Calculated properties

When a (101̄0)-oriented LiGaGe-type LiZnSb surface (15.5 Å film) is calculated with SCAN, the ionization energy is 4.35 eV.
When tetragonal CaMgF₄ (calcium magnesium fluoride) in P4/mmm, tetragonal is calculated with DFT (PBE), the density is 3.196 g/cm³, the mean distance to the nearest neighbour is 2.245 Å, the mean distance from Ca to its 8 nearest neighbours is 2.334 Å and the mean distance from Mg to its 8 nearest neighbours is 2.227 Å.